DFT results

At the r2SCAN+rVV10 level, C₅H₆N₆S₄ (space group P1̄) shows a hydrostatic pressure coefficient of the energy gap of -122 meV/GPa, a calculated ∂E_g/∂(ln V) of 1.77 eV, a calculated change in the smallest direct energy gap per unit volumetric strain of 1.73 eV and a hydrostatic bulk modulus of 14.5 GPa.